crystal, system, theory, remark, result
gaseous AsCl2(OEt), name: dichloro(ethoxy)arsine, ωB97M-V//ωB97X-D3(BJ), not checked against measurements; the ion is at best metastable, IP_ad 9.86 eV
gaseous ScH, name: scandium monohydride, r2SCAN-D4//ωB97X-D3(BJ), not checked against measurements; a ground state's spin is unsure, IP_ad 6.34 eV; EA_v 0.63 eV; adiabatic electron affinity 0.71 eV
gaseous NiI(NH2), name: amidoiodonickel, B2GP-PLYP-D3(BJ)//ωB97X-D3(BJ), not checked against measurements; a ground state's spin is unsure, adiabatic IE with rearrangement upon ionization 8.60 eV
gaseous C5H9 (SMILES [CH]1CCCC1), -, ωB97M-V//ωB97X-D3(BJ), not checked against measurements, IP_ad 7.00 eV
gaseous Fe(C2Me2)(CO)2, name: (2-butyne)dicarbonyliron, ωB97M-V//ωB97X-D3(BJ), not checked against measurements, IP_ad 6.44 eV
gaseous Al(iBu)2, name: diisobutylaluminium, PBE0-D3(BJ)//ωB97X-D3(BJ), -, IP_ad 5.58 eV
gaseous CF2I2, name: difluorodiiodomethane, ωB97M-V//ωB97X-D3(BJ), not checked against measurements, adiabatic IE with rearrangement upon ionization 9.53 eV; EA_v 0.63 eV; adiabatic electron affinity 1.68 eV; anion vertical detachment energy 2.74 eV
gaseous CCl2I, name: dichloroiodomethyl radical, B2GP-PLYP-D3(BJ)//ωB97X-D3(BJ), -, IP_ad 7.74 eV
gaseous WCl5(NHMe), name: pentachloro(methylamido)tungsten, ωB97M-V//ωB97X-D3(BJ), not checked against measurements; the ion is at best metastable, IP_ad 8.96 eV
gaseous Co(CO)2(NH3), name: amminedicarbonylcobalt, ωB97M-V//ωB97X-D3(BJ), not checked against measurements, IP_ad 5.59 eV
gaseous WSCl4, name: tetrachlorosulfidotungsten, r2SCAN-D4//ωB97X-D3(BJ), not checked against measurements, IP_ad 9.73 eV; EA_v 2.97 eV; adiabatic electron affinity 3.19 eV; anion vertical detachment energy 3.32 eV
gaseous GeCl3(OtBu), name: (tert-butoxy)trichlorogermane, B2GP-PLYP-D3(BJ)//ωB97X-D3(BJ), not checked against measurements; the ion is at best metastable, IP_ad 9.69 eV